[r2SCAN+U+rVV10] tetragonal Rb₂MnBr₅ (#107): calculated E_g = 0.5 eV
[HSE] rhombohedral Y₃Ag₃TeS₈ (#166): calculated E_g = 2.2 eV
[HSE] Ag2NpSe3 (P31m): calculated E_g = 1.7 eV
[HSE] monoclinic Cs₃La₂NpSe₆ (#12): calculated E_g = 2.1 eV
[r²SCAN] hexagonal Mg₂Pt₃Ge (#194): calculated E_g = 0.0 eV
[HSE] SrPtSn2Ge (I4mm): calculated E_g = 0.0 eV
[GW (G0W0 from HSE06)] monoclinic LaAs₂ (#14): calculated E_g = 0.5 eV
[HSE] tetragonal Cu₂AuAlS₄ (#121): calculated E_g = 0.0 eV